Computed values

Formula  Symmetry  Method  Result
triclinic Fe₃VSb₂P₆O₂₄  P1, no. 1  r2SCAN+U  Fe 3d orbital occupancy per atom 5.6; band center ε_3d − E_VBM of occupied Fe states -7.21 eV; V 3d orbital occupancy per atom 3.0; band center ε_3d − E_VBM of occupied V states -2.18 eV; Sb 5s orbital occupancy per atom 1.7; band center ε_5s − E_VBM of occupied Sb states -7.51 eV
orthorhombic In₂Ca₃Ge₃  Cmcm, no. 63  r2SCAN  In 5s orbital occupancy per atom 1.2; centroid of the occupied In 5s PDOS (E_F = 0) -6.23 eV; In 5p orbital occupancy per atom 2.2; centroid of the occupied In 5p PDOS (E_F = 0) -3.82 eV; Ge 4s orbital occupancy per atom 1.6; centroid of the occupied Ge 4s PDOS (E_F = 0) -8.22 eV